Simulation summary

1. rhombohedral zirconium(IV) nitride in R-3m, carbon on the nitrogen site (3-fold site), site fraction 1/28: HSE06 substitutional energy 3.46 eV
2. trigonal HfSn4S3Se7 in P3m1, neutral selenium vacancy (site 7 of 7), periodic cell with 45 atoms: optB88-vdW calculated ε(lowest unoccupied) − ε(highest occupied) 0.078 eV
3. CdHg2SeO6 in P-1, (100) surface, 11.9 Å film: PBEsol IP 6.93 eV
4. TiCu3Al2 in P63/mmc, (10-10) surface, 7.1 Å film: LDA density of states within about 0.2 eV of the Fermi energy 0.681 states/eV per atom
5. monoclinic ordered Ga0.25Al0.75As0.625Sb0.375 in Cm, neutral antisite arsenic on the gallium sublattice (next to 2 As and 2 Sb), periodic cell with 32 atoms: HSE06 calculated ε(lowest unoccupied) − ε(highest occupied) 0.251 eV, total spin magnetic moment of the cell 0.000 Bohr magnetons, largest atomic spin magnetic moment 0.000 Bohr magnetons
6. orthorhombic Sc4As3Te in Cmmm, zirconium on the scandium site (next to 5 As and 1 Te), site fraction 1/16: HISS density of states within about 0.4 eV of the Fermi energy 0.247 states/eV per atom
7. tetragonal MgAl2Se4 (magnesium aluminum selenide) in I-4, neutral magnesium vacancy, periodic cell with 35 atoms: LDA total spin magnetic moment of the cell 2 Bohr magnetons, largest atomic spin magnetic moment 0.377 Bohr magnetons
8. monoclinic Ta5Mo3 intermetallic in C2/m, zirconium on the tantalum site (site 3 of 3), site fraction 1/15: r²SCAN density of states within about 0.4 eV of the Fermi energy 0.817 states/eV per atom